First-principles data

Compound	Space group	Functional	Result
Tl2MgNpSe4	P2/m	r²SCAN+rVV10	hole mass (at 12° from the normal to the ab plane) 0.27 m_e; hole mass (at 12° from a) 1.4 m_e; hole mass (along b) 2.1 m_e
(pentafluorophenyl)silver(I)	Cmcm	r²SCAN+rVV10	hole mass (along b) 0.66 m_e; hole mass (along c) 0.74 m_e; hole mass (along a) 8.4 m_e
Rb3Tb3TeS8	R-3m	r²SCAN+rVV10	hole mass (in the ab plane) 0.83 m_e; hole mass (along c) 9.8 m_e
RbBa(NH2)3	C2/c	r2SCAN	hole mass (at 3° from the normal to the ab plane) 2.2 m_e; hole mass (along b) 12 m_e; hole mass (at 3° from a) 18 m_e
Pb5(PO4)3F	P63/m	r2SCAN	hole mass (in the ab plane) 16 m_e; hole mass (along c) 2.1 m_e
CuFe2Cl6	Cc	r²SCAN+U+rVV10	hole mass (at 2° from the normal to the bc plane) 13 m_e; hole mass (along b) 13 m_e; hole mass (at 2° from c) 36 m_e
Y5O4(TeO3)2Cl3	C2/m	r2SCAN	hole mass (along b) 0.76 m_e; hole mass (normal to the bc plane) 21 m_e
SrMnF4	Cmc21	r²SCAN+U	hole mass (along a) 6.2 m_e